Calculated properties

RPBE//r2SCAN+rVV10 predicts that the reaction SnCl2(g) + H* → SnHCl2* (insertion in a surface bond) at a surface Si atom on H-covered Si(110) (1.25 nm² cell) (remark: not checked against measurements) has an intrinsic activation energy (adsorbed state to transition state) of 1.86 eV, an E(TS) − E(separated reactants) of 1.94 eV, an Ea,rev of 1.49 eV and an overall activation energy (maximum energy increase from any state to any later state) of 1.94 eV. rev-vdW-DF2//r2SCAN+rVV10 predicts that the reaction O-H* + Hf(NEtMe)4 → O-Hf(NEtMe)3* + HNEtMe (Hf(NEtMe)4 = tetrakis(ethylmethylamido)hafnium) at a full inhibitor layer of trimethoxy(propyl)silane (bound by Si(nPr)(OMe)3 + H* → SiC5H13O2* + CH4O; 2.8 per nm²), less one molecule per cell, on amorphous SiO2 with 4.1 OH per nm² (1.45 nm² cell) (remark: not checked against measurements; one patch of a glass that a learned potential made; the slab has a lower form) has an adsorbed-product state energy with respect to the isolated reactants of -1.09 eV and a net reaction energy with reactants and products at infinite separation of -0.49 eV. r2SCAN ΔSCF on r2SCAN+rVV10 geometries gives a surface Ru atom (bonded to 2 H and 9 Ru, and to O of the adsorbate; level with the adsorbate-free surface's top heavy atom; one of 2 alike) beside reacted Co(CO)3(NO) (turned into C3HCoNO4 (with H from the slab, on H and Ru)) on Ru(0001) with 1 ML of H in fcc sites (coverage 0.99 × 10¹⁴ cm⁻²) (remark: its lab check passed, but had no case like this; other products may be lower) a BE(Ru 3d5/2) relative to the Fermi edge with single-line experimental calibration of 279.95 eV, a ruthenium 3d5/2 core-electron binding energy shift (ΔCEBE) from the same level in the substrate of -0.04 eV, a ΔBE_initial(Ru 3d5/2) vs. substrate peak of 0.01 eV and a final-state term of ΔEB(Ru 3d5/2) relative to the substrate peak of -0.05 eV. DFT (r2SCAN) gives the 10 O atoms (those within 4 Å of the defect) at an O vacancy (charge +2; the missing O was bonded to 1 In, 2 Ga and 1 Zn; nearest metals In at 2.4 Å, Ga at 2.5 Å, Zn at 2.5 Å, Ga at 2.7 Å and Ga at 3.3 Å) in amorphous InGaZnO4 of low density (5.53 g/cm³) (remark: not checked against measurements; a learned potential made the glass; without the cell's charged background, about 0.2 eV higher per unit of positive charge) an initial-state ⟨EB(defect) − EB(no defect)⟩ for the O 1s level of the same atoms of 0.14 eV. LAK with a full core hole on r2SCAN geometries predicts that an O atom (of a hydroxyl; neighbours Ga at 1.89 Å (which has 4 O), Ga at 1.99 Å (5 O); H at 0.985 Å; 0.98 Å from the defect) at interstitial H (charge +1; as a hydroxyl; nearest metals Ga at 2.4 Å, Ga at 2.5 Å, Ga at 2.8 Å, Ga at 3.3 Å and Ga at 3.3 Å) in amorphous Ga2O3 (remark: such values missed their lab check; a learned potential made the glass; includes a lasting rearrangement of the glass) has an O K-edge absorption onset shift relative to the same atom without the defect of 1.95 eV and a shift of the intensity-weighted mean energy of the O K-edge absorption vs. the same atom with the defect absent of 0.85 eV. HSE06 (partly with r2SCAN force constants) + T-matrix and Boltzmann transport predicts that Hf(Ga) in GaAs (charge +1, defect conc. 1E20 cm-3, w/o free-carrier scattering) (remark: the same calculation in r2SCAN missed its lab check on dopants that give free carriers; the defect's scattering is probably a little low; from a small supercell, whose images affect the defect strongly) has a 300 K lattice thermal conductivity with phonon MFPs boundary-limited to 20 nm of 5.44 W/m-K, a 300 K lattice thermal conductivity with phonon MFPs boundary-limited to 100 nm of 10.1 W/m-K and a 300 K lattice thermal conductivity with phonon MFPs boundary-limited to 1000 nm of 16.1 W/m-K. hybrid DFT (HSE06) gives H(i) in hexagonal La2O3 (S = 1/2 center, net charge 0, point symmetry ~D3d) (remark: this charge is never the stable one) a total net spin on hydrogen atoms of 0.66 electrons, a total net spin on lanthanum atoms of 0.00 electrons and a total net spin on oxygen atoms of 0.35 electrons. r2SCAN+rVV10//rev-vdW-DF2 gives the reaction H2* → 2 H* on Si-terminated CoSi2(111) precovered with 2.0 Co(Cp) per nm² (periodic surface cell of 1.49 square nanometres) (remark: the same calculation in rev-vdW-DF2 missed its lab check on clean surfaces' barriers; the clean surface was searched harder than the layer; the clean surface's cell may differ in width; the clean surface's value is doubtful; it binds differently on the clean surface) a transition-state destabilisation relative to the clean surface, both energies referenced to the gas (positive = less stable) of 0.49 eV.